Simulation summary

formula  space group  case  method  result
rhombohedral Ca1 Cu4 In2 Sn1  R3̄m, No. 166  -  HSE06 hybrid DFT  density of states within about 0.2 eV of the Fermi level 0.340 states/eV per atom
monoclinic C₂H₁₂F₆N₂Si  C2/c, No. 15  -  HSE06+D3(BJ)  volume 9 Å³/atom
tetragonal Al2 Hg5  I4/mmm, No. 139  under 2.5 GPa  r2SCAN meta-GGA  volume 21 Å³/atom
orthorhombic Br4 Cd1 Na2  Cmmm, No. 65  -0.75% uniaxial deformation along [001]  r2SCAN meta-GGA  median energy of the optical transitions 8.844 eV; energy relative to the unstrained cell 0.206 meV/atom; uniaxial stress, positive in tension -0.246 GPa